Computed values

| Formula | Case | Method | Remark | Result |
|---|---|---|---|---|
| amorphous SiO2 with 4.1 F per nm² | etch step (*O)SiF3 + CHF3(g) → *OCHF2 + SiF4(g) (CHF3 breaking the last Si-O back bond; once the site has reacted with 1 HF), at the Si that starts bonded to F at 1.56, F at 1.57, F at 1.57 and O at 1.61 Å, whose 1.61 Å bond breaks, 1.45 nm² cell | r2SCAN+rVV10 | one edge is a state of the slab's back; one patch of a glass that a learned potential made; one site of one small amorphous model; the surface is metastable, as it has a lower form | highest occupied level of the slab relative to the vacuum level before reaction -8.87 eV; slab conduction band minimum (CBM) including surface states, relative to vacuum, before reaction -2.41 eV; highest occupied energy level of the slab relative to vacuum after the reaction step and removal of any gaseous product -8.96 eV |
| fluorine-passivated Si(100)-2×1 surface with one fluorine atom on each dimer atom | etch step (*O)(*Si)(*SiF)SiF + HF(g) → (*Si)(*SiF)SiF2···*OH (HF adding across the Si-O back bond; O inserted in one of its back bonds), periodic slab with a lateral area of 1.18 nm² | r2SCAN+rVV10 | its k-points omit Γ, so the gap may be too wide | highest occupied level of the slab relative to the vacuum level before reaction -6.86 eV; slab conduction band minimum (CBM) including surface states, relative to vacuum, before reaction -5.20 eV |
| NH2/NH-terminated β-Si3N4(0001) (6.0 and 6.0 nm⁻², respectively) | reaction N-H* + SiMe3(NHSiMe3) → N-SiMe2(NHSiMe3)* + CH4 (first ligand exchange), periodic cell with a 1.50 nm² cross section | r2SCAN+rVV10 | - | highest occupied level of the slab relative to the vacuum level before the reaction -4.24 eV; lowest unoccupied orbital energy of the unreacted slab on the vacuum scale -0.54 eV; Δμ_z per cell at the TS relative to the surface before reaction (z along the outward normal) -0.57 e Å |